First-principles data

grain boundary diffusion of Nb along the Σ5 (310)[001] symmetric tilt grain boundary in fcc Rh by RPBE (remark: the same calculation in r2SCAN missed its lab check) -> segregation energy from its most stable site in bulk Rh (negative if bound) -0.20 eV
oxygen interfacial diffusion at the coincidence-lattice interface of Rh(111) against N-terminated WC-type TaN(0001), lattices matched 16:13 by surface cells, in-plane rotation 13.9°, TaN lattice strained to fit by 1.5% and 1.5% by DFT (PBEsol) (remark: the same calculation in r2SCAN missed its lab check; an idealized interface) -> segregation energy from its most stable site in bulk Rh (negative if bound) -1.46 eV